Calculated properties

HSE run on wurtzite AlN (P63mc), B on Al's site next to Zr on Al's site, charge 0, spin 1/2, about C1 symmetry, nucleus: Al with 4 N at 1.87 to 1.94 Å, 2.89 Å from the atom with the most spin finished: ²⁷Al quadrupolar coupling constant = -4.34 MHz, asymmetry parameter η = 0.67, Voronoi spin population of the atom = 0.055 electrons, p-orbital spin population in the atom's PAW sphere = 0.004 electrons, integrated d spin density inside the atomic PAW sphere = 0.007 electrons